First-principles data

ferruccite (NaBF4) (Cmcm), (100) surface, 10.2 Å film by GGA-PBEsol -> ionization potential 9.40 eV
ordered GaSe₀.₅S₀.₅, two-dimensional crystal by vdW-DF-cx (remark: doubtful) -> directionally averaged hole effective mass (harmonic mean) 2.977 m_0
Zr₂In(001) slab (No. 12), 20.7 Å film by optB88-vdW (remark: doubtful: it includes the strain energy of another functional's geometry) -> surface energy γ 1.49 J m-2
Hf₈C₂N₃ (No. 12), neutral Hf-site vacancy (VHf) (next to 2 C and 2 N), 26-atom cell, from the pure elements by optPBE-vdW (remark: doubtful: it includes the strain energy of another functional's geometry) -> formation enthalpy 4.48 eV
Sn2Ge5 (P-1), Si substituting for Ge (site 2 of 5), 1 in 20 by GGA-PBEsol -> ΔE_sub 0.10 eV
Na2MnSiO4 (Pc), Sr substituting for Na (site 1 of 2), 1 in 8 by r²SCAN+rVV10 -> ΔE_sub 0.11 eV
InGa₂Al₃P₆ (No. 156), neutral Ga-on-P antisite defect (GaP) (next to 4 Ga), 48-atom cell, from the pure elements by DFT-LDA (remark: doubtful: it includes the strain energy of another functional's geometry) -> formation enthalpy 2.03 eV
Y3Au2Ag3 (P-62m), (10-10) surface, 19.1 Å film by TM -> DOS within ~0.2 eV of E_F 0.742 states/eV per atom
Pt2In3 (P-3m1), Pd substituting for Pt, 1 in 18 by vdW-DF3-opt1 -> DOS within ~0.4 eV of E_F 0.253 states/eV per atom
Cd₃CoO₄ (No. 221) by WC (remark: not the ground state; doubtful: it includes the strain energy of another functional's geometry) -> enthalpy of mixing ΔH_mix from the Fm3̄m end members CdO and CoO 123.0 meV per atom
TiCrAs (P-62m) by DFT-LDA -> DOS within ~0.4 eV of E_F 0.721 states/eV per atom
RhNiP (P-62m), (10-10) surface, 10.2 Å film by r²SCAN+rVV10 -> workfunction 5.04 eV